Calculated properties

Q: What does r2SCAN+rVV10 give for C15H18ClNO (space group P21)?
A: The closest C–H contact distance is 1.08 Å, the closest C–O contact distance is 1.23 Å, the C–C nearest-neighbor distance is 1.34 Å, the closest C–N contact distance is 1.36 Å and the closest C–Cl contact distance is 1.79 Å.

Q: What does r2SCAN+rVV10 give for Sc(HCO2)3 (space group R-3c)?
A: The pressure coefficient of the band gap dE_g/dP is -60.2 meV/GPa, the theoretical hydrostatic deformation potential of the gap (dE_g/dlnV) is 1.23 eV, the theoretical change in the smallest direct energy gap per unit volumetric strain is 1.01 eV and the bulk modulus (K) is 20.4 GPa.

Task: estimate the r2SCAN+rVV10 result for orthorhombic C$_3$H$_9$N$_3$O$_2$ (space group P2$_1$2$_1$2$_1$, #19).
Answer: C 2p electron count per atom (filled states) 2.3, carbon 2p band centre (filled states only, valence band top at zero) -5.35 eV, H 1s electron count per atom (filled states) 0.6, hydrogen 1s band centre (filled states only, valence band top at zero) -6.17 eV, O 2p electron count per atom (filled states) 4.7 and oxygen 2p band centre (filled states only, valence band top at zero) -2.67 eV

Q: What does r2SCAN+rVV10 shifted to the HSE06 gap give for monoclinic C$_{12}$H$_{14}$CaN$_8$ (space group P2$_1$/c, #14)?
A: The n(589 nm) for E ⊥ bc is 1.68, the index of refraction along c at a wavelength of 589 nm is 1.74 and the refractive index n$_b$ at 589 nm is 1.75.

Q: What does r²SCAN give for tetragonal YAg$_2$Ga$_2$ (space group I4/mmm, #139)?
A: The Y 4d electron count per atom (filled states) is 2.0, the band center ε_4d − E$_F$ of occupied Y states is -1.98 eV, the Ag 4d electron count per atom (filled states) is 9.7, the band center ε_4d − E$_F$ of occupied Ag states is -5.19 eV, the Ga 4s electron count per atom (filled states) is 1.2 and the band center ε_4s − E$_F$ of occupied Ga states is -6.88 eV.

Q: What does r2SCAN+rVV10 give for BaRh2Bi2 (space group Fddd)?
A: The bare conduction-electron plasma energy E$_p$ is 2.15 eV, the lowest of the three principal unscreened plasma energies is 1.95 eV, the lowest-energy plasmon is 10.81 eV, the negative of the ratio of the real to the imaginary part of the permittivity at 633 nm is 0.01, the solar absorptance of an opaque sample is 51 % and the daylight transmission at 10 nm thickness is 37 %.

Q: What does r²SCAN give for tetragonal Ti$_4$Ru$_5$Al (space group P4/mmm, #123)?
A: The product of resistivity and electron mean free path along the least favourable axis is 34.6 ×10⁻¹⁶ Ω m².

Q: What does r²SCAN give for cubic Gd$_3$AlO (space group Pm-3m, #221)?
A: The volume per atom is 22 Å^3/atom.

Task: estimate the r²SCAN result for monoclinic Ca$_2$HfTiP$_4$ (space group P2/m, #10).
Answer: DOS at the Fermi level 0.15 per eV per atom

Task: estimate the r²SCAN result for orthorhombic CrRuRh$_2$ (space group Pmm2, #25).
Answer: mean Bader basin volume V$_{Bader}$ of Cr 9.9 Å³, mean Bader basin volume V$_{Bader}$ of Ru 14.0 Å³ and mean Bader basin volume V$_{Bader}$ of Rh 15.0 Å³

Task: estimate the HSE06 result for trigonal CeY$_2$N$_3$ (space group P-3m1, #164).
Answer: magnitude of the largest Ce magnetic moment within atomic spheres 0.81 μB

Task: estimate the r2SCAN+U+rVV10 result for C4H12CoO9 (space group Cc).
Answer: shear modulus 13.5 GPa, Young's modulus (Y) 34.4 GPa, Poisson ratio 0.27, ρ$_{calc}$ 2.02 g/cm3, bulk modulus (K) 24.6 GPa and elastic anisotropy index Aᵁ 0.88